DFT results

Q: What does DD-RSH-CAM give for a Mg-site vacancy (V_Mg) in B6Ba2MgO12 [R-3, No. 148]?
A: The transition level above valence band (+2/+1) is 1.93 eV, the transition level below conduction band (+2/+1) is 7.54 eV, the transition level above valence band (-1/-2) is 3.27 eV and the transition level below conduction band (-1/-2) is 6.21 eV.

Q: What does r2SCAN meta-GGA give for a dilute Sc solute in Ti3Al [Pmmn] (remark: it replaces Ti)?
A: The heat of solution at saturation is 0.35 eV and the change of volume is 6.7 Å³ per solute atom.

Task: estimate the r²SCAN+rVV10 with HSE06 band edges result for CaAcAgTe3 [P21/m].
Answer: p type limit above valence band 0.41 eV and n type limit below conduction band 0.23 eV

Task: estimate the r2SCAN meta-GGA result for a neutral La-site vacancy (V_La) in LaSn [Cmcm, No. 63] (La-rich).
Answer: unrelaxed formation energy 3.08 eV

Task: estimate the r²SCAN+rVV10 result for the (10-2) facet of Br2Hg2S2Sn [P21/c, No. 14] (outermost layer S, subsurface Hg, S and Sn, from the bulk band edges).
Answer: ionization energy 5.55 eV

Q: What does r2SCAN meta-GGA give for a dilute As solute in V3Au2 [I4/mmm] (remark: it replaces V; with a chemical potential of -0.09 eV for the replaced atom)?
A: The heat of solution from its element is -0.48 eV.

Task: estimate the r2SCAN meta-GGA result for the Cd–Zn exchange defect in ordered Cd0.25Zn0.75S [P-43m, No. 215] (charge: 0).
Answer: energy to exchange two nearby atoms -0.08 eV

Q: What does r2SCAN meta-GGA give for the (100) facet of Al20Cr2La [Fd-3m, No. 227] (outermost layer a half-occupied layer of Al, subsurface Al and, on the other side, outermost layer a half-occupied layer of Al, subsurface 2 Al)?
A: The mean surface energy is 1.12 J/m² and the mean tensile surface stress averaged over directions is 1.1 N/m.

Q: What does r²SCAN+U give for the random-alloy phase of Mg0.3Ni0.7Au2F8 [P21/c, No. 14]?
A: The mean sizes of spin moments in atomic spheres (Ni) is 1.74 μB.

Task: estimate the r²SCAN+rVV10 with HSE06 band edges result for F on S's site in Cd2SeS [P3m1] (remark: further charges may be stable).
Answer: transition level above valence band (+1/-1) 1.63 eV and transition level below conduction band (+1/-1) 0.11 eV

Task: estimate the r²SCAN with HSE06 band edges result for a B-site vacancy (V_B) in BO12S3Y [C2/c, No. 15] (in the growth that favours it most) (remark: further charges may be stable).
Answer: formation energy with Fermi level in mid gap 0.86 eV

Q: What does r2SCAN meta-GGA give for the C–Ge complex (C_Ga–Ge_Ga) in GaN?
A: The binding energy (positive if they attract) (C_Ga(+1) + Ge_Ga(+1) → C_Ga–Ge_Ga(+2)) is -0.14 eV.

Q: What does r²SCAN with HSE06 band edges give for an Al-for-Zr substitution (Al_Zr) in O16Sr2Zr7 [R-3, No. 148] (site 18f at 0.0 0.37 0.89, in the growth that favours it most)?
A: The formation energy with Fermi level in mid gap is 0.49 eV.

Task: estimate the r²SCAN+rVV10 with HSE06 band edges result for a Mg-for-Al substitution (Mg_Al) in ordered Ga0.5Al0.5Sb [P-4m2, No. 115] (in the growth that favours it most).
Answer: formation energy with Fermi level at valence band top (charge 0) 0.90 eV and formation energy with Fermi level at valence band top (charge -1) 0.92 eV

Q: What does HSE06 hybrid DFT give for a C-for-N substitution (C_N) in B5IMg8N10 [Imma, No. 74] (site 16j at 0.14 0.12 0.1)?
A: The transition level above valence band (0/-1) is 2.01 eV and the transition level below conduction band (0/-1) is 1.92 eV.

Task: estimate the r2SCAN meta-GGA result for a neutral S vacancy in Na2ZnS2 [Ibam] (S-rich).
Answer: unrelaxed formation energy 4.03 eV and change of net moment 0.0 μB

Q: What does r²SCAN with HSE06 band edges give for a Cr-for-In substitution (Cr_In) in InLaS3 [Pnma, No. 62]?
A: The unpaired electrons (charge +2) is 3 and the unpaired electrons (charge 0) is 3.

Q: What does HSE06 hybrid DFT give for the (110) surface of MgAl2O4 spinel [Fd-3m] (ending in half a plane of Al over O, from the bulk band edges)?
A: The electron affinity is 0.83 eV.

Q: What does r²SCAN+U give for a neutral V vacancy in Zn2V3O8 [C2/m] (site 2a at 0 0 0, V-rich)?
A: The formation energy is 4.89 eV.

Task: estimate the r2SCAN meta-GGA result for LaOSn [P4/nmm, No. 129].
Answer: volume 23.5 Å³ per atom

Q: What does r²SCAN+U give for the (10-14) facet of CaO2V [R-3m, No. 166] (outermost layer CaO2V, subsurface CaO2V)?
A: The empty surface states below conduction bottom is 1.52 eV and the tensile surface stress averaged over directions is 2.3 N/m.

Task: estimate the r2SCAN meta-GGA result for the (001) surface of BaZn2Sn2 [P4/nmm] (ending in Ba over Sn).
Answer: work function 2.03 eV

Q: What does r²SCAN+rVV10 give for a neutral S vacancy in Ba2S3 [I41md] (site 8b at 0 0.32 0.84, S-rich)?
A: The unrelaxed formation energy is 1.53 eV and the change of net moment is 0.0 μB.

Task: estimate the HSE06 hybrid DFT result for a Cu-site vacancy (V_Cu) in AlCuSe4Zn2 [I-42m, No. 121].
Answer: transition level above valence band (0/-1) 0.11 eV and transition level below conduction band (0/-1) 2.13 eV

Q: What does r²SCAN+rVV10 give for the (010) surface of wurtz-stannite AgCd2GaSe4 [Pmn21] (ending in Cd2Se2 over GaSe, from the bulk band edges)?
A: The electron affinity is 4.99 eV.

Task: estimate the r2SCAN meta-GGA result for the random-alloy phase of Ni0.125Zn0.875O [P63mc, No. 186].
Answer: mean nearest neighbour distances (Zn–O) 1.97 Å and mean nearest neighbour distances (Ni–O) 1.97 Å

Task: estimate the r²SCAN with HSE06 band edges result for a Ba-for-Rb substitution (Ba_Rb) in C4N4PtRb2 [Imma, No. 74] (site 4e at 0 0.25 0.72, in equilibrium with the phases into which the crystal would decompose) (remark: further charges may be stable).
Answer: formation energy with Fermi level in mid gap -0.42 eV

Q: What does r2SCAN meta-GGA give for the (001) facet of CeMn2Si2 [I4/mmm, No. 139] (outermost layer Ce, subsurface Si)?
A: The work function is 2.41 eV.

Q: What does r²SCAN with HSE06 band edges give for an Al-site vacancy (V_Al) in Al2Ca2O9Sn2 [Pbcn, No. 60] (in the growth that favours it most) (remark: further charges may be stable)?
A: The formation energy with Fermi level in mid gap is 5.60 eV.

Q: What does HSE06 hybrid DFT give for a substitutional P dopant (P_C) in C [Fd-3m, No. 227]?
A: The transition level above valence band (+1/0) is 4.69 eV and the transition level below conduction band (+1/0) is 0.62 eV.
In the lab, C (diamond, Fd-3m) shows a defect level below the conduction band of 0.6 eV (for P, donor, approximate) and a defect level below the conduction band of 0.6 eV (for P, donor).

Q: What does r²SCAN+rVV10 give for a neutral Te-site vacancy (V_Te) in C4H20MnN4Te2 [C2/c, No. 15] (Te-rich)?
A: The formation energy is 0.94 eV.

Task: estimate the r2SCAN meta-GGA result for the (100) facet of BaO3Zr [I4/mcm, No. 140] (outermost layer O, subsurface BaZrO, from the bulk band edges).
Answer: ionization energy 6.28 eV